Simulation summary

Within r²SCAN+rVV10, KHgBi (P-6m2) is found to have a formation enthalpy of -0.3 eV atom⁻¹.